Computed values

With DFT-PBEsol, we obtain for Sr3HfFe2O9 [P4/mmm, tetragonal] a calculated band gap of 0.00 eV. Calculations on Rb2CdPbTe4 [I-42m, tetragonal] with hybrid DFT (HSE06) yield an electron effective mass m* of 0.33 m_e.